Calculated properties

Magnesium substituting for copper in CuPt$_{7}$ (Fm$\bar{3}$m) (substitution level 1/4) was studied in DFT-r2SCAN, where its DOS near E$_{F}$ (about ±0.4 eV) equals 1.060 states/eV per atom.
TiV3In2 (Amm2) was studied in AM05, where its DOS near E$_{F}$ (about ±0.4 eV) equals 1.143 states/eV per atom.
Within DFT-HSE06, a neutral Sb vacancy (next to 8 Ti and 2 V) in Ti10VSb5 (C2) (32-atom cell) (remark: doubtful: the average over energy may be far from the value at the Fermi level itself, and can even change the other way) is found to have a DOS near E$_{F}$ (about ±0.4 eV) of 0.625 states/eV per atom.
Within r²SCAN+D3(BJ)-ATM+SOC, antimony substituting for silicon (site 2 of 2) in Ti$_{5}$Si$_{4}$ (P4$_{1}$2$_{1}$2) (substitution level 1/16) is found to have a DOS near E$_{F}$ (about ±0.4 eV) of 0.574 states/eV per atom.